Simulation summary

DFT-PBEsol run on SnSiO4 (P-421m), (100) surface, 9.1 Å film finished: ionization energy = 7.2 eV
DFT-r2SCAN run on stishovite (silica), (001) face, 4.0 Å film finished: ionization energy = 7.3 eV; vs measured: SiO2 (amorphous): ionisation energy 9.4 eV
revTPSS run on Ge1 O4 Sn3 (P21), freestanding sheet, 1 layer (remark: doubtful) finished: ionization energy = 5.2 eV
DFT-r2SCAN run on cesium iodide, slab model of the (001) surface, about 8 Å thick finished: ionization energy = 5.6 eV
r2SCAN+D3(BJ) run on cesium hexafluoroantimonate (11-20) surface (R-3), 3.8 Å film finished: ionization energy = 9.8 eV
WC run on Al2 As1 Sb1 (11-20) surface (R3m), 18.7 Å film finished: ionization energy = 4.7 eV
DFT-PBEsol run on Br7 Cl1 Pd2 Pt2, freestanding sheet (remark: doubtful) finished: ionization energy = 6.0 eV
DFT-HSE06 run on zirconia (100) surface (P42/nmc), 3.6 Å film finished: ionization energy = 7.3 eV
DFT (LDA) run on Br2 Cu1 Li1 (100) surface (Pmn21), 6.0 Å film finished: ionization energy = 5.0 eV
DFT (LDA) run on AlB2N3 (Cc), (010) surface, 12.1 Å film finished: ionization energy = 5.6 eV
DFT-PBEsol run on As2 In3 N1 (100) surface (Imm2), 4.0 Å film finished: ionization energy = 5.3 eV
optB88-vdW run on Hf1 Se6 Sn2 (C2/m), freestanding sheet, 2 layers finished: ionization energy = 6.2 eV